Calculated properties

Au<sub>2</sub>F<sub>6</sub>Li (space group P321, No. 150) by PBEsol+D3(BJ) → near-Fermi-level density of states (DOS, window half-width ≈ 0.2 eV) 0.372 states/eV per atom
Cd<sub>3</sub>Hg<sub>2</sub>Se<sub>2</sub>Te<sub>3</sub> (space group Cm, No. 8), (001) in-plane biaxial strain of +1.6% by Stillinger-Weber (force field) → energy relative to the unstrained structure 4.183 meV atom⁻¹, average in-plane stress (tensile positive) 1.314 GPa